Task: estimate the r2SCAN result for a neutral As vacancy in TiCoAs [Pnma] (As-rich).
Answer: unrelaxed formation energy 4.70 eV

Task: estimate the r2SCAN result for a neutral Ga vacancy in YTi2Ga4 [I4/mmm] (Ga-rich).
Answer: unrelaxed formation energy 2.29 eV and change of net moment 0.0 μB